Calculated properties

DFT (PBE) gives Al₂GaInO₆ (Cm, no. 8) (+3% biaxial strain in the (100) plane) a length of lattice vector a of 12.12 Å, a unit-cell edge length b of 3.188 Å, a unit cell dimension c of 6.128 Å, a crystal density of 4.849 g/cm^3, an average nearest-neighbor distance ⟨d_NN⟩ of 1.881 Å and a shortest bond length from O to its first coordination sphere of 1.794 Å.
r2SCAN meta-GGA predicts that NiAs-type AuSn has a length of lattice vector a of 4.359 Å, a unit cell dimension c of 5.600 Å, a crystal density of 11.38 g/cm^3, an average nearest-neighbor distance ⟨d_NN⟩ of 2.840 Å, a shortest bond length from Sn to its first coordination sphere of 2.880 Å and a longest Sn–neighbour distance in the first coordination sphere of 2.880 Å. Experimentally, it has a = 4.31, c = 5.51 Å (NiAs type) and a density of 11.833 g/cm³ (287.8 K, specific gravity of alloy at this composition).